When oxidation by aqueous ClO⁻ of the Si–H bond in silicon modeled as a Si(SiH3)2F–H cluster (3 further explicit waters, etchant at 1 mol/L, multistep oxidation) is calculated with DLPNO-CCSD(T)/CBS//B3LYP-D4 plus ωB97M-V/SMD solvation (remark: this method missed its lab check; no saddle was found, so a constrained structure stands in for it), the free energy of the Si–O bond-forming transition state TS1 relative to the isolated reactants at 25 °C is 43.1 kJ mol⁻¹.
When the H3PO4-assisted hydrolysis of the Si–N bond of SiF2-NH in the SiF2NH(SiH2NH)2 ring (a silicon nitride cluster model) in aqueous solution (3 further explicit waters, etchant at 1 mol/L, associative path) is calculated with ωB97M-V/SMD//B3LYP-D4 (remark: this method missed its lab check; the vibrations don't confirm a saddle), the free energy of the Si–O bond-forming transition state TS1 relative to the isolated reactants at 25 °C is 43.7 kJ mol⁻¹.
When the aqueous cleavage of the Ge-Si bond of GeH2(SiH3)-SiH3 (a cluster model of SiGe) by OH⁻ (no further explicit waters, etchant at 1 mol/L, direct path with no adduct) is calculated with ωB97M-V/C-PCM//B3LYP-D4 (remark: this method missed its lab check; no saddle was found, so a constrained structure stands in for it; with so few waters the separated reactants lie too high, so the etchant seems too reactive), the free energy of activation for step 1 (Ge-Si bond rupture with Ge-O bond formation) relative to the separate reactants at 25 °C is 36.8 kJ mol⁻¹.
We ran ωB97M-V/C-PCM//B3LYP-D4 on the aqueous oxidation of the Si-B bond of SiF3-BH3⁻ (a cluster model of boron-doped silicon) by peracetic acid (3 further explicit waters, etchant at 1 mol/L, multistep oxidation) (remark: this method missed its lab check; in ωB97M-V/SMD it lies below a neighboring minimum, so is no barrier from that side) and found that its Gibbs free energy of the first transition state (Si-O bond formation and 2 H transfers) relative to the separated reactants at 25 °C is 110.0 kJ mol⁻¹.
We ran r2SCAN-D4/SMD//B3LYP-D4 on water-induced Si–O bond scission in aqueous Si(GeH3)3-OH (a molecular model of SiGe) (3 further explicit waters, in pure water, associative path) (remark: this method missed its lab check; in ωB97M-V/SMD it lies below a neighboring minimum, so is no barrier from that side; the vibrations don't confirm a saddle) and found that its G_rel of the Si–O bond-forming, H-transfer transition state TS1 (25 °C, zero at separated reactants) is 72.2 kJ mol⁻¹.
We ran PBE0-D3(BJ)/SMD//B3LYP-D4 on the breaking of the Si-O bond in a cluster model of SiO2, Si(OSiH3)F2-OSiH3, on reaction with OH⁻ in the aqueous phase (2 further explicit waters, etchant at 1 mol/L, associative path) (remark: this method missed its lab check) and found that its G_rel of the Si–O bond-forming, H-transfer transition state TS1 (25 °C, zero at separated reactants) is 29.1 kJ mol⁻¹, its Gibbs energy of the addition intermediate at 25 °C measured from the isolated reactants is -53.3 kJ mol⁻¹, its Gibbs free energy of TS2 (Si–O bond cleavage) relative to the separated reactants at 25 °C is 3.0 kJ mol⁻¹ and its G_rel of the product complex (25 °C, reference: infinitely separated reactants) is -48.3 kJ mol⁻¹.
When the aqueous cleavage of the Si-C bond of SiH-CH2 at a corner of the cage Si4(CH2)6, whose other corners bear H (a cluster model of SiC) by water (3 further explicit waters, in pure water, associative path) is calculated with LC-ωPBE-D3(BJ)/SMD//B3LYP-D4 (remark: this method missed its lab check; in ωB97M-V/SMD it lies below a neighboring minimum, so is no barrier from that side), the Gibbs free energy of the first transition state (Si-O bond formation and 2 H transfers) relative to the separated reactants at 25 °C is 189.3 kJ mol⁻¹.
We ran ωB97M-V/C-PCM//B3LYP-D4 on silicon–bromine bond cleavage by HF in aqueous media on a halogen-etched silicon surface modeled as a Si(SiH3)3–Br cluster (4 further explicit waters, etchant at 1 mol/L, associative path) (remark: this method missed its lab check; no saddle was found, so a constrained structure stands in for it; in ωB97M-V/SMD it lies below a neighboring minimum, so is no barrier from that side) and found that its G_rel of the Si–F bond-forming, H-transfer transition state TS1 (25 °C, zero at separated reactants) is 36.8 kJ mol⁻¹.
When the HF-assisted oxidation by H2O2 in water of the Si-Ge bond in a SiH3-GeH3 cluster representing SiGe (3 further explicit waters, etchant at 1 mol/L, its parts already together, multistep oxidation) is calculated with LC-ωPBE-D3(BJ)/SMD//B3LYP-D4 (remark: this method missed its lab check; in ωB97M-V/SMD it lies below a neighboring minimum, so is no barrier from that side), the Gibbs free energy of the first transition state (Si-O bond formation and 4 H transfers) relative to the separated reactants at 25 °C is 102.5 kJ mol⁻¹.
When the aqueous-phase oxidation of GeH2(OH)-SiH3 (a cluster representing SiGe) at the Ge-Si bond by the ClO⁻ ion (3 further explicit waters, etchant at 1 mol/L, multistep oxidation) is calculated with ωB97M-V/SMD//B3LYP-D4 (remark: this method missed its lab check; no saddle was found, so a constrained structure stands in for it), the free energy of the Ge–O bond-forming transition state TS1 relative to the isolated reactants at 25 °C is 39.0 kJ mol⁻¹.
When the aqueous cleavage of the Ge-O bond of GeH2(GeH3)-OH (a cluster model of germanium) by water (3 further explicit waters, in pure water, associative path) is calculated with ωB97M-V/C-PCM//B3LYP-D4 (remark: this method missed its lab check; in ωB97M-V/SMD it lies below a neighboring minimum, so is no barrier from that side), the Gibbs free energy of the first transition state (Ge-O bond formation and 2 H transfers) relative to the separated reactants at 25 °C is 102.7 kJ mol⁻¹ and the Gibbs free energy of TS2 (Ge–O bond cleavage with 2 H transfers) relative to the separated reactants at 25 °C is 103.2 kJ mol⁻¹.
We ran ωB97M-V/SMD//B3LYP-D4 on the aqueous cleavage of the Ge-Ge bond of GeH3-GeH3 (a cluster model of germanium) by F⁻ with NH4⁺ (3 further explicit waters, etchant at 1 mol/L, its parts already together, direct path with no adduct) (remark: this method missed its lab check; no saddle was found, so a constrained structure stands in for it) and found that its ΔG(TS1) vs. separated reactants (Ge-F forms, Ge-Ge breaks, 25 °C) is 136.8 kJ mol⁻¹ and its ΔG of TS2 vs. separated reactants (Ge–O formation, 25 °C) is 135.9 kJ mol⁻¹.
When the aqueous cleavage of the Ge-Si bond of GeH-Si at a corner of a ten-atom cage cut from silicon and capped with H, as on a (111) face, with Si elsewhere (a cluster model of SiGe) by OH⁻ (3 further explicit waters, etchant at 1 mol/L, direct path with no adduct) is calculated with r2SCAN-D4/SMD//B3LYP-D4 (remark: this method missed its lab check), the free energy of activation for step 1 (Ge-Si bond rupture with Ge-O bond formation) relative to the separate reactants at 25 °C is 119.1 kJ mol⁻¹.
We ran r2SCAN-D4/SMD//B3LYP-D4 on oxidation by aqueous ClO⁻ of the Si–H bond in silicon modeled as a Si(SiH3)F2–H cluster (3 further explicit waters, etchant at 1 mol/L, multistep oxidation) (remark: this method missed its lab check; no saddle was found, so a constrained structure stands in for it) and found that its free energy of the Si–O bond-forming transition state TS1 relative to the isolated reactants at 25 °C is 33.9 kJ mol⁻¹.
When the aqueous cleavage of the Sn-O bond of Sn(OH)3-OIn(OH)2(H2O) (a cluster model of an oxide of In, Ga, Zn or Sn, such as IGZO or ITO) by H3PO4 (3 further explicit waters, etchant at 1 mol/L, a path on which the metal first binds the new group) is calculated with LC-ωPBE-D3(BJ)/SMD//B3LYP-D4 (remark: this method missed its lab check; includes the metal's uptake of water; the metal may hold too few waters; forms with a further bridge, which can be much lower, were left out), the free energy of the Sn–O bond-forming transition state TS1 relative to the isolated reactants at 25 °C is -82.3 kJ mol⁻¹, the Gibbs free energy of the first intermediate (bond intact, new non-water ligand on the metal) relative to the separated reactants at 25 °C is -139.8 kJ mol⁻¹, the second-intermediate free energy referenced to the free reactants (bond not yet broken, entering group other than water bonded to the metal, 25 °C) is -102.2 kJ mol⁻¹ and the Gibbs energy ΔG of the Sn–O bond-breaking transition state TS3 at 25 °C referenced to infinitely separated reactants is -87.6 kJ mol⁻¹.
We ran ωB97M-V/SMD//B3LYP-D4 on the aqueous oxidation of the Si-H bond of SiH2(NH2)-H (a cluster model of hydrogen-rich nitride or polysilazane) by HO2⁻ (3 further explicit waters, etchant at 1 mol/L, multistep oxidation) (remark: this method missed its lab check; no saddle was found, so a constrained structure stands in for it) and found that its free energy of the Si–O bond-forming transition state TS1 relative to the isolated reactants at 25 °C is 27.0 kJ mol⁻¹.
We ran ωB97M-V/C-PCM//B3LYP-D4 on aqueous-phase scission of the silicon–nitrogen bond in SiF3-N(CH3)SiH3 (a molecular model for SiCN) by the F⁻ ion (3 further explicit waters, etchant at 1 mol/L, associative path) (remark: this method missed its lab check; no saddle was found, so a constrained structure stands in for it; in ωB97M-V/SMD it lies below a neighboring minimum, so is no barrier from that side) and found that its free energy of the Si–F bond-forming transition state TS1 relative to the isolated reactants at 25 °C is 38.9 kJ mol⁻¹.